Simulation summary

1. amorphous-phase ZrO2, reaction Zr-O + HBr → Zr-Br + H-O of one molecule with one Zr-O bond, product state for one 1.94 Å Zr–O bond chosen for a low-energy transition state, attacked Zr bonded to 6 O, leaving O bonded to 2 Zr with a bond angle of 150°: r2SCAN+rVV10 (remark: a learned potential made the glass; other bonds change too; the molecule falls apart with no barrier; the attacked bond doesn't fully break) Bader effective charge of the Zr being attacked 2.66 e, q_Bader(leaving O) -1.33 e, net atomic charge of the molecule's Br from Bader analysis -0.63 e, Bader effective charge of the H atom that undergoes transfer 0.65 e
2. β-Ga2O3, pair made of an In-on-Ga substitution and a missing Ga atom (In_Ga–v_Ga), charge -1, spin 1, on the Ga site with 4 O at a mean 1.84 Å and the Ga site with 6 O at a mean 2.00 Å, about Cs symmetry, nucleus: In with 6 O at 2.08 to 2.23 Å, part of the defect, 3.51 Å from the atom with the most spin: DD-PBE0 on HSE06 geometries (remark: the isotropic part lacks core polarization) indium-115 isotropic HFC constant -0.18 MHz, axial hyperfine parameter b for indium-115 (with A∥ = a + 2b) 0.17 MHz
3. bare Ge(100) p(2×2) surface with tilted dimers, N atom (in C6H18N3Sn; bonded to 2 C and Sn, and to Ge of the surface; one of 2 alike) of reacted Sn(NMe2)4 (split into C6H18N3Sn (on Ge) and C2H6N (on Ge)), surface coverage 0.78 nm⁻²: r2SCAN on r2SCAN+rVV10 geometries (remark: other products may be lower) N Bader charge (ground state) -1.26 e, final-state Bader charge of N, including the core-hole charge -1.21 e, ΔN_Bader of the adsorbate (core-hole state minus ground state, overestimates charge transfer) 0.32, range of initial-state N 1s core-level shifts among like atoms (max − min) 0.16 eV
4. single Ru adatom on monolayer h-BN under 3% of biaxial tension: r2SCAN+rVV10 distance to the closest B atom at the energetically most favorable site 2.28 Å, adsorption height at the most stable site, measured from the clean surface's topmost atom 1.74 Å, net Bader charge at the lowest-energy adsorption site 0.25 e, magnitude of the Hirshfeld atomic spin population N↑ − N↓ of the adatom at the minimum-energy site 1.85 Bohr magnetons
5. the reactant complex of the gas-phase oxidative addition Pt(CH3)2(CO) + SiH2Cl2 → Pt(SiH2Cl)(CH3)2Cl(CO), singlet: PW6B95-D3(BJ)//ωB97X-D3(BJ) (remark: not checked against measurements) H_rel (298 K, separated reactants as zero) -80.3 kJ mol⁻¹
6. product-side complex on the gas-phase ligand-exchange pathway from Pt(CH2CHCH2)2 + GeH4 to PtH(CH2CHCH2) + GeH3CH2CHCH2, total electron spin 0: ωB97X-D3(BJ) ΔS(298 K, 1 bar) relative to separated reactants -135.2 J/(mol K), overall charge on the first reactant's atoms by Hirshfeld (stockholder) partitioning 0.05 e
7. O vacancy with added N near the amorphous ZrO2/amorphous Al2O3 interface, 0.1 Å into the a-Al2O3 from interface 1: r2SCAN (remark: one site in one model; a metastable level in HSE06; the defect moves or rebonds away from this site; includes a wider rearrangement of the stack; an unsure charge correction; its depth differs with its charge; the same calculation in HSE06 missed its lab check) +5/+4 trap level above the valence band edge of amorphous ZrO2 0.90 eV, +4/+3 trap level above the valence band edge of amorphous ZrO2 0.95 eV
8. GaN, pair made of a Ca-on-Ga substitution and a Li-on-Ga substitution (Ca_Ga–Li_Ga), charge -2, spin 1/2, about Cs symmetry, nucleus: Li with 4 N at 1.99 to 2.07 Å, part of the defect, 2.07 Å from the atom with the most spin: PBEsol on HSE06 geometries contact hyperfine coupling to the lithium-7 nucleus -3.56 MHz, axial component b of the ⁷Li hyperfine tensor (A∥ = A_iso + 2b) 1.74 MHz, ⁷Li quadrupolar coupling constant C_Q -0.14 MHz, site spin magnetisation (Voronoi-cell integration) 0.004 electrons
9. clean Al(111), Cl atom (bonded to Mo, and to Al of the surface; one of 4 alike) of intact adsorbed MoCl5, surface coverage 0.91 nm⁻²: r2SCAN ΔSCF on r2SCAN+rVV10 geometries (remark: not checked against measurements; may be in another magnetic state) ΔBE(Cl 2p3/2) vs. Cl bonded to H in HCl(g) (adsorbate-free surface work function Φ added) -5.77 eV, Cl 2p3/2 BE shift, initial-state part (adsorbate-free surface WF added, reference: Cl bonded to H in gas-phase HCl) -0.55 eV, electronic relaxation part of the work-function-corrected chlorine 2p3/2 XPS shift vs. Cl attached to H in HCl vapour (Φ of the adsorbate-free surface added) -5.22 eV
10. elementary step RuF5* → RuF4* + F* on the Al termination of RuAl(100) at 14.9 nm⁻² H precoverage, 1.07 nm² of surface per periodic cell: harmonic transition-state theory on RPBE//rev-vdW-DF2 (remark: the layer rearranges into a higher form than its reference, and a lower one may exist; any barrier to entering the layer is left out; may be too fast, as any rise to the separated fragments isn't counted) log10 of the probability of reaction per impinging gas molecule at 300 °C, provided the layer does not block it 0.0
11. Mo [Im-3m], randomly placed I atoms on Mo sites, 3.0 per 100 lattice sites: PBEsol smallest nearest-neighbour separation between iodine atoms 3.06 Å, d_min(I–Mo) 2.61 Å, smallest nearest-neighbour separation between molybdenum atoms 2.61 Å
12. HfZrO4 [Pc], pair made of a F-on-O substitution and a Sr-on-Hf substitution (F_O–Sr_Hf), polar orthorhombic phase, Hf and Zr in alternate (001) planes, charge 0, spin 1/2, on the O site with 2 Hf and 1 Zr at a mean 2.11 Å, about C1 symmetry, nucleus: F with 1 Zr at 2.15 Å, 1 Hf at 2.17 Å, 1 Sr at 2.25 Å and 1 O at 2.35 Å, part of the defect, 5.23 Å from the atom with the most spin: DD-PBE0 on HSE06 geometries (remark: this charge is never the stable one; the defect's images may have set the spin's place) isotropic part of the fluorine-19 hyperfine coupling -0.28 MHz, ¹⁹F dipolar hyperfine coupling T (A∥ = A_iso + 2T) 2.24 MHz, site spin magnetisation (Voronoi-cell integration) 0.001 electrons